{"compound": "CH3CCH2 adspecies on the Si termination of C54 TiSi2(111)", "method": "optB88-vdW//rev-vdW-DF2", "remark": "the same calculation in rev-vdW-DF2 missed its lab check", "formation energy (against CH4(g) and H2(g)) [eV]": 2.28}
{"compound": "chain-C6 adsorbed on Al-terminated θ-CuAl2(001)", "system": "chain-C6: a chain of bare carbon atoms", "method": "RPBE//rev-vdW-DF2", "remark": "the same calculation in rev-vdW-DF2 missed its lab check", "formation energy (against CH4(g) and H2(g)) [eV]": 11.94}
{"compound": "atomic silicon adsorbed on rhodium (111) with silicon preadsorbed at 10.2 atoms/nm²", "system": "slab cell with a surface area of 1.57 nm²", "method": "optB88-vdW//rev-vdW-DF2", "remark": "the same calculation in rev-vdW-DF2 missed its lab check on clean surfaces; the surface itself rearranges; an adsorbed state may be short-lived", "formation energy (against SiH4(g) and H2(g)) [eV]": -0.51}
{"compound": "MoO(OH) adsorbed on Si-terminated hexagonal MoSi2(10-11)", "method": "r2SCAN+rVV10//rev-vdW-DF2", "remark": "the same calculation in rev-vdW-DF2 missed its lab check", "formation energy (against Mo(s), H2O(g) and H2(g)) [eV]": -1.94}
{"compound": "an interstitial O2 molecule in amorphous In2O3", "system": "at a site beside a void where it rests at charge 0 as a triplet O2 molecule, with O bonded to no metal, and O bonded to no metal, Fermi level at the conduction band minimum, against O2 gas", "method": "hybrid DFT (HSE06)", "remark": "a learned potential made the glass; not checked against measurements, and a related check on crystals missed; without dispersion; one site in one model", "formation energy (charge 0) [eV]": 1.35, "formation energy (charge -1) [eV]": 0.61, "formation energy (charge -2) [eV]": 0.32}
{"compound": "BCl2 adsorbed on B-precovered Ru(0001) with 23.6 B atoms per nm²", "system": "slab cell with a surface area of 1.02 nm²", "method": "RPBE//rev-vdW-DF2", "remark": "the same calculation in rev-vdW-DF2 missed its lab check on clean surfaces; the layer has a lower arrangement that the search missed; the search may have missed a lower arrangement of the layer", "formation energy (against HCl(g), BH3(g) and H2(g)) [eV]": -2.10}
{"compound": "interstitial Cl in amorphous InGaZnO4 (cooled at 270 K/ps)", "system": "at a site where it rests at charge -1 as a chloride ion, with Cl bonded to Zn at 2.36 Å, In at 2.70 Å, Fermi level at the conduction band minimum, against ½Cl2", "method": "DD-PBE0", "remark": "a learned potential made the glass; not checked against measurements; one site in one model; includes a lasting rearrangement of the glass", "formation energy (charge -1) [eV]": -1.22}
{"compound": "CHCHC(O)CHCHCCH adsorbed on Mo(110)", "method": "optB88-vdW//rev-vdW-DF2", "remark": "the same calculation in rev-vdW-DF2 missed its lab check", "formation energy (against CH4(g), H2O(g) and H2(g)) [eV]": 4.55}
{"compound": "Mo(HBr)(NH)/β-Mo2N(001) (mixed Mo/N termination)", "method": "r2SCAN+rVV10//rev-vdW-DF2", "remark": "the same calculation in rev-vdW-DF2 missed its lab check", "formation energy (against Mo(s), HBr(g), NH3(g) and H2(g)) [eV]": 0.38}
{"compound": "SiOC(CF3)(CHC(CF3)(O)) on the (111) surface of iridium", "method": "optB88-vdW//rev-vdW-DF2", "remark": "the same calculation in rev-vdW-DF2 missed its lab check; some starts fell apart, so it may be short-lived", "formation energy (against H2O(g), CH4(g), SiH4(g), HF(g) and H2(g)) [eV]": 6.45}
{"compound": "interstitial H near the interface of amorphous HfO2 on amorphous InGaZnO4", "system": "6.8 Å into the amorphous InGaZnO4 from interface 1, bonded to 1 O at charge +1, bonded to 1 O at charge -1, Fermi level at the VBM of amorphous InGaZnO4, against H2 molecules", "method": "DFT (r2SCAN)", "remark": "one site in one model; the H stays a proton, with its electrons on the stack's own atoms; not checked against measurements", "formation energy (charge -1) [eV]": 2.52}
{"compound": "CH3CNCH3 adsorbed on Al/Ir-terminated IrAl(110)", "method": "rev-vdW-DF2", "remark": "this method missed its lab check", "formation energy (against CH4(g), NH3(g) and H2(g)) [eV]": 2.04}
{"compound": "CF3C(O)CC(O)CFO on Cu(111)", "method": "optB88-vdW//rev-vdW-DF2", "remark": "the same calculation in rev-vdW-DF2 missed its lab check", "formation energy (against H2O(g), CH4(g), HF(g) and H2(g)) [eV]": 9.60}
{"compound": "SiCl2F adsorbed on Ni/Si-terminated NiSi(111)", "method": "r2SCAN+rVV10//rev-vdW-DF2", "remark": "the same calculation in rev-vdW-DF2 missed its lab check", "formation energy (against HF(g), SiH4(g), HCl(g) and H2(g)) [eV]": -4.15}
{"compound": "Ti(NH2)I3 adsorbed on the N/Ti-terminated TiN(100) surface", "method": "RPBE//rev-vdW-DF2", "remark": "the same calculation in rev-vdW-DF2 missed its lab check", "formation energy (against Ti(s), HI(g), NH3(g) and H2(g)) [eV]": -5.70}
{"compound": "nitrogen incorporated in place of oxygen in an amorphous In-Zn-O network (In-to-Zn ratio of 1 to 1)", "system": "O site originally coordinated by three In at 2.08, 2.12 and 2.15 Å, Fermi level at the CBM, relative to ½N2 and ½O2", "method": "HSE06 (relaxed in HSE06)", "remark": "a learned potential made the glass; not checked against measurements, and a related check on crystals missed; one site in one model; may include the glass's own relaxation", "formation energy (charge 0) [eV]": 4.46, "formation energy (charge -1) [eV]": 4.10}
{"compound": "CH3C(O)CHC(CH2)O/IrSi(011), Si-terminated, axes b < a < c", "method": "r2SCAN+rVV10//rev-vdW-DF2", "remark": "the same calculation in rev-vdW-DF2 missed its lab check", "formation energy (against CH4(g), H2O(g) and H2(g)) [eV]": 3.74}
{"compound": "CH2CH2I on Pt(111)", "method": "RPBE//rev-vdW-DF2", "remark": "the same calculation in rev-vdW-DF2 missed its lab check", "formation energy (against CH4(g), HI(g) and H2(g)) [eV]": 1.91}
{"compound": "hydrogen interstitial defect in a-In-Zn-O, In/Zn = 1/3", "system": "averaged over sites, Fermi level at EC, chemical potential from ½H2", "method": "hybrid DFT (HSE06)", "remark": "a learned potential made the glass; not checked against measurements", "formation energy (charge +1) [eV]": -0.83}
{"compound": "CH2C(CH2)C(CH)CH adsorption on Ru/Si-terminated CsCl-type RuSi(110)", "method": "optB88-vdW//rev-vdW-DF2", "remark": "the same calculation in rev-vdW-DF2 missed its lab check; the surface itself rearranges", "formation energy (against CH4(g) and H2(g)) [eV]": 6.88}
{"compound": "MoN", "space_group": "Pnma, #62", "system": "neutral vacancy on the Mo sublattice", "method": "PBEsol on r2SCAN geometries", "remark": "not checked against measurements; the perfect host can distort, which makes this less sure", "formation energy (against bulk Mo) [eV]": 1.07}
{"compound": "CH3C(CH3)N adsorbed on Al-terminated Al3Ta(110)", "method": "optB88-vdW//rev-vdW-DF2", "remark": "the same calculation in rev-vdW-DF2 missed its lab check", "formation energy (against CH4(g), NH3(g) and H2(g)) [eV]": 1.49}
{"compound": "chlorine interstitial defect in a-Ga-Zn-O, Ga/Zn = 5/1", "system": "at a site where it rests at charge -1 as a chloride ion, with Cl bonded to Ga at 2.26 Å, Fermi level at the conduction band minimum, against ½Cl2", "method": "DFT (r2SCAN)", "remark": "a learned potential made the glass; not checked against measurements; one site in one model; includes a lasting rearrangement of the glass", "formation energy (charge -1) [eV]": -1.68}
{"compound": "water interstitial (H2O or 2 OH) in amorphous In-Ga-Zn oxide of atomic ratio In:Ga:Zn = 2:1:3", "system": "at a site beside a void where it rests at charge 0 as two hydroxyls, with O bonded to Zn at 2.08 Å, In at 2.20 Å, In at 2.30 Å, and O bonded to Zn at 2.00 Å, Zn at 2.01 Å, Zn at 2.31 Å, Fermi level at the conduction band minimum, against water vapour", "method": "hybrid DFT (HSE06)", "remark": "a learned potential made the glass; not checked against measurements, and a related check on crystals missed; without dispersion; one site in one model; includes a lasting rearrangement of the glass", "formation energy (charge 0) [eV]": -0.89}
{"compound": "Cl on O's site in amorphous In-Ga-Zn oxide (In:Ga:Zn = 3:2:1)", "system": "at an O site originally bonded to Ga at 1.97 Å, In at 2.12 Å, In at 2.19 Å, In at 2.22 Å, Fermi level at the conduction band minimum, against ½Cl2 and ½O2", "method": "DFT (r2SCAN)", "remark": "a learned potential made the glass; not checked against measurements; one site in one model", "formation energy (charge +1) [eV]": 1.87, "formation energy (charge -1) [eV]": 4.50}
{"compound": "interstitial F in amorphous In-Ga-Zn oxide (In:Ga:Zn = 1:3:2)", "system": "at a site where it rests at charge -1 as a fluoride ion, with F bonded to Zn at 2.04 Å, Ga at 2.20 Å, In at 2.51 Å, Fermi level at the conduction band minimum, against ½F2", "method": "hybrid DFT (HSE06)", "remark": "a learned potential made the glass; not checked against measurements; one site in one model; includes a lasting rearrangement of the glass", "formation energy (charge -1) [eV]": -3.68}
{"compound": "SiH adsorbed on the Si-terminated HfSi(210) surface (b < c < a)", "method": "RPBE//rev-vdW-DF2", "remark": "the same calculation in rev-vdW-DF2 missed its lab check", "formation energy (against SiH4(g) and H2(g)) [eV]": 0.16}
{"compound": "fluorine interstitial defect in a-In-Ga-O, In/Ga = 2/1", "system": "site occupied as fluoride at defect charge -1, In cations 2.13, 2.25 and 2.45 Å from F, electron chemical potential at the CBM, ½F2 reference state", "method": "hybrid DFT (HSE06)", "remark": "a learned potential made the glass; not checked against measurements; one site in one model", "formation energy (charge -1) [eV]": -2.87}
{"compound": "CH3C(C)CH adsorbed on Al/Ni-terminated NiAl(110)", "method": "optB88-vdW//rev-vdW-DF2", "remark": "the same calculation in rev-vdW-DF2 missed its lab check", "formation energy (against CH4(g) and H2(g)) [eV]": 4.78}
{"compound": "fluorine interstitial defect in a-In-Ga-O, In/Ga = 3/1", "system": "fluoride site in the -1 state, cation–F distances 2.02 Å (Ga), 2.22 Å (In), 2.33 Å (Ga), EF at the CB edge, vs. ½F2", "method": "HISS", "remark": "a learned potential made the glass; not checked against measurements; one site in one model", "formation energy (charge -1) [eV]": -2.77}
{"compound": "ZnBr on W(110)", "method": "rev-vdW-DF2", "remark": "this method missed its lab check; some starts fell apart, so it may be short-lived", "formation energy (against Zn(s), HBr(g) and H2(g)) [eV]": -2.09}
{"compound": "CH3C(N)NC(CH2)CH2/δ-Ni2Si(100) (Ni-terminated, axes b < a < c)", "method": "optB88-vdW//rev-vdW-DF2", "remark": "the same calculation in rev-vdW-DF2 missed its lab check", "formation energy (against CH4(g), NH3(g) and H2(g)) [eV]": 4.96}